DFT results

According to RPBE, indium arsenide (space group F-43m, #216) ([110] compression with full transverse and shear relaxation) has a compressive Cauchy stress at a compressive strain of 12% of 9.60 GPa.
According to r²SCAN, scandium trialuminide (space group Pm-3m, #221) (L12 phase, uniaxially compressed along [111] with the remaining stresses relaxed to zero) has a compressive Cauchy stress at a compressive strain of 12% of 30.8 GPa.